Calculated properties

[MACE-MPA-0+D3(BJ) (machine-learned potential)] Sb2STe2 [R-3m], Ge substituting for Sb, 1 in 14: energy of substitution = 0.09 eV
[DFT-r2SCAN] SrO3(100) surface [Aea2, No. 41], 11.7 Å film: surface energy per unit area = 0.55 J m⁻²
[r2SCAN+D3(BJ)] VSn2PtSe8 [P2/m, No. 10], Cl_Se center (next to 1 Pt and 2 Sn), 1 in 16: lattice parameter a = 5.817 angstrom, cell length b = 3.736 angstrom, c-axis lattice parameter = 13.07 angstrom, ⟨dNN⟩ (dopant site, 3-fold coordination) = 2.727 angstrom, per-atom volume change ΔV/V0 = 1.724 %
[r2SCAN+D3(BJ)-ATM] Ca2PtAu [Fm-3m], neutral Pt vacancy, 32-atom cell, from the pure elements: E_form = 1.70 eV
[DFT-PBEsol] Ta3NbP4(100) surface [Imm2, No. 44], 6.6 Å film: E_vac − EF = 4.22 eV
[AM05] YSc2Rh3 [P4/mmm], neutral Rh vacancy (13-fold site), 24-atom cell, from the pure elements (remark: doubtful: it includes the strain energy of another functional's geometry): E_form = 2.07 eV
[PBEsol+D3(BJ)] Cu2CdGeSe4 [Pmn21]: calculated energy gap = 0.00 eV [measured: band gap 1.2 eV (orthorhombic)]
[BEEF-vdW] MgCd2ZnTe4 [Pmm2, No. 25], Na_Mg center, 1 in 4: calculated largest Eg near the Fermi energy = 1.189 eV, calculated ε(lowest unoccupied) − ε(highest occupied) = 0.000 eV
[N12] GaAl2Sb3 [P2, No. 3], Zn_Ga center, 1 in 4 (remark: doubtful: it includes the strain energy of another functional's geometry): energy of substitution = 0.62 eV
[vdW-DF2] TiMoSi(001) surface [Pnma, No. 62], 8.0 Å film: E_vac − EF = 4.31 eV
[r2SCAN+SOC] TaMo3C2N2(11-20) surface [P-6m2, No. 187], 4.3 Å film: surface energy per unit area = 3.13 J m⁻²
[DFT-PBEsol] half-Heusler YbPtSb, neutral N_i center, 24-atom cell: density of states within about 0.4 eV of the Fermi energy = 4.738 states/eV per atom
[DFT-r2SCAN] Ta2Cr2O11 [R-3m, No. 166], H_O center (site 3 of 3), 1 in 22 (remark: doubtful: it includes the strain energy of another functional's geometry): energy of substitution = 3.03 eV
[DFT-r2SCAN] YbMgSn(10-10) surface [P-62m, No. 189], 13.0 Å film: mean distance to the closest neighbouring atom = 3.002 angstrom, film thickness measured between the outermost atomic centers = 12.01 angstrom, minimum nearest-neighbour distance = 2.861 angstrom
[HISS] SnGe [P21, No. 4]: calculated energy gap = 0.65 eV
[PBEsol+D3(BJ)] 3R-CuAlO2(11-20) surface, 10.0 Å film: CBM depth below vacuum = 3.04 eV
[DFT-HSE06] Cu2Cr3SbSe8 [R-3m, No. 166], neutral Cr_Cu center, 28-atom cell: total spin magnetic moment of the cell = 20.92 μ_B, max. atomic spin moment ms = 3.515 μ_B
[MS-B86bl] BaIr2Ga3 [Cmcm], Al substituting for Ga (6-fold site), 1 in 12: density of states within about 0.4 eV of the Fermi energy = 0.424 states/eV per atom
[DFT-PBEsol] CaPb2SnTeS3 [Pm, No. 6]: bulk modulus B0 = 47 GPa
[r2SCAN+rVV10] Sn3Ge4Si5 [Pm], B substituting for Si (site 3 of 5), 1 in 10: energy of substitution = 1.09 eV
[SCAN+rVV10] Y4ScSe4 [I4/m], (110) surface, 18.5 Å film: E_vac − EF = 3.16 eV
[PBE0] Hg10SSeTe8 [P1, No. 1], Bi_Te center (site 7 of 8), 1 in 16 (remark: doubtful): total spin magnetic moment of the cell = 0.500 μ_B, max. atomic spin moment ms = 0.152 μ_B
[DFT-r2SCAN] Rh5Te8 [P-3m1, No. 164], Se_Te center (3-fold site), 1 in 16: density of states within about 0.4 eV of the Fermi energy = 0.527 states/eV per atom
[GAM] VFe2Sn2Pb [Cmmm, No. 65] (remark: doubtful: it includes the strain energy of another functional's geometry): alloy formation enthalpy from the Cmmm parent compounds VFe2Sn3 and VFe2Pb3 = -7.549 meV/atom